First-principles data

r2SCAN meta-GGA run on URu3B2 (space group P6/mmm, No. 191) finished: Im ε_inter at ħω = 3 eV = 20, Im ε_inter at ħω = 5 eV = 9.5
r2SCAN meta-GGA run on TaV5C4 (space group C2/m, No. 12) finished: Im ε_inter at ħω = 3 eV = 16, Im ε_inter at ħω = 5 eV = 12
r2SCAN meta-GGA run on cubic Laves phase YbFe2 (space group Fd-3m, No. 227) finished: Im ε_inter at ħω = 0.5 eV = 104, Im ε_inter at ħω = 0.75 eV = 63, Im ε_inter at ħω = 1 eV = 45, Im ε_inter at ħω = 1.25 eV = 35, Im ε_inter at ħω = 1.5 eV = 27, Im ε_inter at ħω = 2 eV = 22
r2SCAN meta-GGA run on xifengite (Fe5Si3) finished: Im ε_inter at ħω = 0.5 eV = 56, Im ε_inter at ħω = 0.75 eV = 40, Im ε_inter at ħω = 1 eV = 29, Im ε_inter at ħω = 1.25 eV = 25, Im ε_inter at ħω = 1.5 eV = 22, Im ε_inter at ħω = 2 eV = 20
r2SCAN meta-GGA run on Nb5Ir7 (space group Pmm2) finished: Im ε_inter at ħω = 3 eV = 25, Im ε_inter at ħω = 5 eV = 14
r2SCAN+rVV10 run on La2SiTe (space group P6_3/mmc, No. 194) finished: Im ε_inter at ħω = 3 eV = 9.0, Im ε_inter at ħω = 5 eV = 8.0
r2SCAN+rVV10 run on BaPd3Bi (space group Imma, No. 74) finished: Im ε_inter at ħω = 0.5 eV = 38, Im ε_inter at ħω = 0.75 eV = 22, Im ε_inter at ħω = 1 eV = 24, Im ε_inter at ħω = 1.25 eV = 22, Im ε_inter at ħω = 1.5 eV = 19, Im ε_inter at ħω = 2 eV = 15
r2SCAN meta-GGA run on BaRhZn3 (space group Imma) finished: Im ε_inter at ħω = 0.5 eV = 34, Im ε_inter at ħω = 0.75 eV = 25, Im ε_inter at ħω = 1 eV = 19, Im ε_inter at ħω = 1.25 eV = 12, Im ε_inter at ħω = 1.5 eV = 11, Im ε_inter at ħω = 2 eV = 13
r2SCAN meta-GGA run on Sc4Ni3Zn (space group P4/mmm, No. 123) finished: Im ε_inter at ħω = 0.5 eV = 44, Im ε_inter at ħω = 0.75 eV = 22, Im ε_inter at ħω = 1 eV = 13, Im ε_inter at ħω = 1.25 eV = 7.6, Im ε_inter at ħω = 1.5 eV = 4.8, Im ε_inter at ħω = 2 eV = 7.2
r2SCAN meta-GGA run on Zn2In3Ga4 (space group P-1) finished: Im ε_inter at ħω = 3 eV = 9.6, Im ε_inter at ħω = 5 eV = 1.9
r2SCAN meta-GGA run on Pt9CuSn2 (space group P4/mmm, No. 123) finished: Im ε_inter at ħω = 0.5 eV = 59, Im ε_inter at ħω = 0.75 eV = 38, Im ε_inter at ħω = 1 eV = 29, Im ε_inter at ħω = 1.25 eV = 30, Im ε_inter at ħω = 1.5 eV = 42, Im ε_inter at ħω = 2 eV = 36
r2SCAN meta-GGA run on LaGaN (space group Cmcm, No. 63) finished: Im ε_inter at ħω = 0.5 eV = 19, Im ε_inter at ħω = 0.75 eV = 6.8, Im ε_inter at ħω = 1 eV = 8.4, Im ε_inter at ħω = 1.25 eV = 9.5, Im ε_inter at ħω = 1.5 eV = 5.6, Im ε_inter at ħω = 2 eV = 7.7